According to r²SCAN, Mg4NiPd3 in R-3m has an electrons per atom (filled shells, Ni 3d) of 9.1, a band centre from the Fermi level (filled shells, Ni 3d) of -1.45 eV, an electrons per atom (filled shells, Pd 4d) of 9.7 and a band centre from the Fermi level (filled shells, Pd 4d) of -3.35 eV.